When a C-for-S substitution (CS) in 2H-MoS₂ [P6₃/mmc] (spin magnetic moments of 0 and 1 μB in charge states 0 and -1, respectively) is calculated with HISS + one-dimensional multiphonon theory with HSE06 coupling (remark: from an extrapolated curve; other routes probably dominate; such values missed their lab check badly, and real capture can be far faster), the σ_n(T = 300 K) for direct multiphonon capture of an electron at a defect of charge 0 is 6.1e-17 cm².
We ran r²SCAN + one-dimensional multiphonon theory with HSE06 coupling on Ge on Si's site next to interstitial C in diamond cubic Si [Fd-3m] (net spin 1 μB at charge +1 and 0 μB at charge 0) (remark: other routes probably dominate; such values missed their lab check badly, and real capture can be far faster) and found that its σ_n(T = 300 K) for direct multiphonon capture of an electron at a defect of charge +1 is 1.7e-21 cm².
We ran HSE06 + one-dimensional multiphonon theory on F on O's site next to a vacancy of In in bixbyite In2O3 [Ia-3] (on the In site with 6 O neighbours at a mean 2.19 Å, net spin 1 μB at charge -1 and 0 μB at charge -2) (remark: one charge is never the lowest (negative U); the host also self-traps holes; from an extrapolated curve; other routes probably dominate; such values missed their lab check badly, and real capture can be far faster) and found that its hole capture cross-section σ_p at 300 K via direct multiphonon emission, defect charge q = -2 before capture is 2.8e-15 cm², its hole capture cross-section σ_p at 150 K via direct multiphonon emission, defect charge q = -2 before capture is 2.1e-15 cm², its hole capture cross-section σ_p at 450 K via direct multiphonon emission, defect charge q = -2 before capture is 4.6e-15 cm², its direct multiphonon rate coefficient for hole capture at T = 300 K into the defect with initial charge q = -2 is 1.4e-08 cm³/s and its apparent activation energy E_σ for hole capture at charge -2, from the cross-section near 300 K is 0.03 eV.
We ran HSE06 + one-dimensional multiphonon theory on a Ge-for-Si substitution neighboring an O vacancy defect (GeSi–VO) in quartz (SiO₂) [P3₂21] (spin magnetic moments of 0 and 1 μB in charge states 0 and -1, respectively) (remark: the same atoms are lower as another defect; from an extrapolated curve; such values missed their lab check badly, and real capture can be far faster) and found that its σ_n(T = 300 K) for direct multiphonon capture of an electron at a defect of charge 0 is 7.5e-18 cm², its σ_n(T = 150 K) for direct multiphonon capture of an electron at a defect of charge 0 is 2.3e-19 cm², its σ_n(T = 450 K) for direct multiphonon capture of an electron at a defect of charge 0 is 3.1e-17 cm², its C_n (300 K, direct multiphonon capture, defect charge q = 0 before capture) is 1.3e-10 cm³/s and its apparent activation energy for thermally activated electron capture, from σ_n(T) near 300 K, capture at charge 0 is 0.11 eV.
When a Tc-for-Ti substitution (TcTi) in rutile TiO₂ [P4₂/mnm] (spin magnetic moments of 0 and 1 μB in charge states +3 and +2, respectively) is calculated with HSE06 + one-dimensional multiphonon theory (remark: depends on the cell's size; other routes probably dominate; such values missed their lab check badly, and real capture can be far faster), the σ_n(T = 300 K) for direct multiphonon capture of an electron at a defect of charge +3 is 1.1e-20 cm², the σ_n(T = 150 K) for direct multiphonon capture of an electron at a defect of charge +3 is 6.8e-21 cm², the σ_n(T = 450 K) for direct multiphonon capture of an electron at a defect of charge +3 is 3.4e-20 cm², the C_n (300 K, direct multiphonon capture, defect charge q = +3 before capture) is 1.4e-13 cm³/s and the apparent activation energy for thermally activated electron capture, from σ_n(T) near 300 K, capture at charge +3 is 0.05 eV.
When a Si-for-Y substitution (SiY) in C-type Y₂O₃ (6-coordinate Y site, mean Y–O bond length 2.28 Å, spin-only moments 0 μB (charge +1) and 1 μB (charge 0)) is calculated with DD-r²SCAN + one-dimensional multiphonon theory with HSE06 coupling (remark: one charge is never the lowest (negative U); the carrier changes its orbital on the way; from an extrapolated curve; near or past the s-wave limit, so it only shows fast capture; depends on where the coupling is taken; such values missed their lab check badly, and real capture can be far faster), the σ_n(T = 300 K) for direct multiphonon capture of an electron at a defect of charge +1 is 1.2e-12 cm².
When Al on Ge's site next to N on Ge's site in diamond-cubic Ge [Fd-3m] (net spin 1 μB at charge -1 and 0 μB at charge -2) is calculated with HSE06 + one-dimensional multiphonon theory (remark: one charge is never the lowest (negative U); the carrier changes its orbital on the way; from an extrapolated curve; other routes probably dominate; such values missed their lab check badly, and real capture can be far faster), the hole capture cross-section σ_p at 300 K via direct multiphonon emission, defect charge q = -2 before capture is 6.6e-15 cm², the hole capture cross-section σ_p at 150 K via direct multiphonon emission, defect charge q = -2 before capture is 1.1e-14 cm², the hole capture cross-section σ_p at 450 K via direct multiphonon emission, defect charge q = -2 before capture is 4.5e-15 cm², the direct multiphonon rate coefficient for hole capture at T = 300 K into the defect with initial charge q = -2 is 1.2e-07 cm³/s and the apparent activation energy E_σ for hole capture at charge -2, from the cross-section near 300 K is -0.02 eV.
We ran HSE06 + one-dimensional multiphonon theory on a F-for-N substitution neighboring a S-for-N substitution (FN–SN) in wurtzite GaN (net magnetization 0 μB (q = +3), 1 μB (q = +2), metastable geometry for q = +3) (remark: one charge is never the lowest (negative U); the pair isn't bound at some charges; one vibration describes it poorly; from an extrapolated curve; near or past the s-wave limit, so it only shows fast capture; such values missed their lab check badly, and real capture can be far faster) and found that its σ_n(T = 300 K) for direct multiphonon capture of an electron at a defect of charge +3 is 1e-11 cm², its σ_n(T = 150 K) for direct multiphonon capture of an electron at a defect of charge +3 is 2.4e-11 cm², its σ_n(T = 450 K) for direct multiphonon capture of an electron at a defect of charge +3 is 5.8e-12 cm², its C_n (300 K, direct multiphonon capture, defect charge q = +3 before capture) is 0.00027 cm³/s and its apparent activation energy for thermally activated electron capture, from σ_n(T) near 300 K, capture at charge +3 is -0.03 eV.
When a substitutional Zr dopant (ZrC) in cubic diamond (C) (spin magnetic moments of 0 and 1 μB in charge states 0 and -1, respectively) is calculated with r²SCAN + one-dimensional multiphonon theory with HSE06 coupling (remark: such values missed their lab check badly, and real capture can be far faster), the σ_n(T = 300 K) for direct multiphonon capture of an electron at a defect of charge 0 is 5.7e-17 cm².
When a vanadium-for-Si substitution neighboring a C vacancy defect in 4H-SiC (on the hexagonal site of C and the quasi-cubic site of Si, magnetic moment 1 μB at charge +2 and 2 μB at charge +1, metastable configuration at charge +1) is calculated with HISS + one-dimensional multiphonon theory with HSE06 coupling (remark: from an extrapolated curve; such values missed their lab check badly, and real capture can be far faster), the hole capture cross-section σ_p at 300 K via direct multiphonon emission, defect charge q = +1 before capture is 8.2e-18 cm².
We ran HSE06 + one-dimensional multiphonon theory on Na on Zn's site next to a vacancy of O in wurtzite ZnO [P63mc] (net spin 0 μB at charge +1 and 1 μB at charge 0) (remark: one charge is never the lowest (negative U); from an extrapolated curve; other routes probably dominate; such values missed their lab check badly, and real capture can be far faster) and found that its σ_n(T = 300 K) for direct multiphonon capture of an electron at a defect of charge +1 is 3.4e-15 cm², its σ_n(T = 150 K) for direct multiphonon capture of an electron at a defect of charge +1 is 3e-17 cm², its σ_n(T = 450 K) for direct multiphonon capture of an electron at a defect of charge +1 is 1.7e-14 cm², its C_n (300 K, direct multiphonon capture, defect charge q = +1 before capture) is 8e-08 cm³/s and its apparent activation energy for thermally activated electron capture, from σ_n(T) near 300 K, capture at charge +1 is 0.13 eV.
When a W-for-In substitution neighboring the O self-interstitial (W_In–Oᵢ) in monoclinic indium gallium zinc oxide (InGaZnO₄) [P2/m] (cation-ordered structure, In site coordinated by 6 O, average distance 2.19 Å, total magnetic moment 1 μB for q = +2 and 0 μB for q = +1, metastable configuration for q = +1) is calculated with HISS + one-dimensional multiphonon theory with HSE06 coupling (remark: one charge is never the lowest (negative U); from an extrapolated curve; other routes probably dominate; such values missed their lab check badly, and real capture can be far faster), the hole capture cross-section σ_p at 300 K via direct multiphonon emission, defect charge q = +1 before capture is 1.2e-19 cm².